First-principles data

B6 Hf1 Mg2 (space group Cmmm, #65) | r²SCAN | E_form: -0.47 eV per atom
TiW (space group Fd-3m) | r²SCAN | E_form: -0.02 eV per atom
CdSiTe3 (space group P-31m) | r²SCAN+D4 | E_form: -0.17 eV per atom
Ru4 Sn1 Ta2 Zn1 (space group R-3m, #166) | HSE | E_form: -0.66 eV per atom
Al9 Co2 Sr1 (space group Cmc21, #36) | r²SCAN | E_form: -0.20 eV per atom
Al1 Hf3 N1 (space group Cmcm, #63) | r²SCAN | E_form: -1.05 eV per atom
Hf1 Ra1 Se3 (space group C2/m, #12), no spin | r²SCAN+rVV10 | E_form: -1.89 eV per atom
ordered Ba0.25Sr0.75TiO3 (space group P4/mmm, #123) | r²SCAN+rVV10 | E_form: -3.52 eV per atom
CaTa2O4 (space group Cmm2) | HSE | E_form: -2.76 eV per atom
Be2Ga3BO8 (space group R3) | r²SCAN | E_form: -2.39 eV per atom
Hf1 O1 S1 (space group Pnma, #62) | r²SCAN+rVV10 | E_form: -2.73 eV per atom
Ge2 Zr1 (space group Cmcm, #63) | r²SCAN | E_form: -0.63 eV per atom
SnPo (space group Fm-3m) | r²SCAN+rVV10 | E_form: -0.14 eV per atom
Ag1 Al1 Cs2 Sb2 (space group Ibam, #72) | r²SCAN+rVV10 | E_form: -0.46 eV per atom
Ag2 Sn1 Te4 Zn1 (space group I-4, #82) | r²SCAN | E_form: -0.28 eV per atom
O2 Sr1 Zn1 (space group Pnma, #62) | r²SCAN | E_form: -2.32 eV per atom
Ba1 In1 Li1 S3 (space group Cmcm, #63) | vdW-DF3-opt2 | E_form: -1.40 eV per atom
Ta4SiAs3 (space group Pmm2) | r²SCAN+rVV10 | E_form: -0.54 eV per atom
CaRe2Ge2 (space group I4/mmm) | r²SCAN | E_form: -0.12 eV per atom
Be1 Ni1 Si1 (space group P4/nmm, #129) | r²SCAN | E_form: -0.13 eV per atom
HfNiSi (space group F-43m) | r²SCAN | E_form: -0.85 eV per atom
Cs2 In1 Sb2 Tl1 (space group C2/c, #15) | r²SCAN+rVV10 | E_form: -0.49 eV per atom
In2 S3 (space group R-3m, #166) | r²SCAN+rVV10 | E_form: -0.74 eV per atom [experimental value: In2 S3 (I41/amd): formation enthalpy -355.8 kJ/mol, or -0.7375 eV/atom (298 K)]
O2 Te1 (space group Pca21, #29) | r²SCAN+D4 | E_form: -1.03 eV per atom [experimental value: O2 Te1 (P41212): formation enthalpy -322.6 kJ/mol (298 K)]
MgFeGe(PO4)3 (space group R3c) | r²SCAN+U | E_form: -2.38 eV per atom
LiW2O4Br5 (space group Cc), no spin | r²SCAN+rVV10 | E_form: -1.56 eV per atom
Mn1 O5 Y2 (space group C2/m, #12) | GGA-PBEsol | E_form: -2.96 eV per atom
Cs4 Ga2 Sn1 Te8 Zn1 (space group Cc, #9) | r²SCAN | E_form: -0.86 eV per atom
Ga2 Ge1 P4 Zn1 (space group I-4, #82) | r²SCAN | E_form: -0.40 eV per atom
S2 Te1 Zn3 (space group Cc, #9) | r²SCAN | E_form: -0.80 eV per atom
Ba3 Ce1 Te7 (space group Imm2, #44) | r²SCAN+rVV10 | E_form: -1.53 eV per atom
As3 S4 Si3 W2 (space group P-6, #174) | r²SCAN+rVV10 | E_form: -0.50 eV per atom